Simulation summary

rock-salt lead(II) selenide [Fm-3m, No. 225], Ru replacing Pb (Ru_Pb) | r²SCAN+rVV10 | nearest-neighbor Ru-Se distance (charge state 0): 2.55 angstrom | Ru displacement from the ideal lattice site, charge state 0: 0.02 angstrom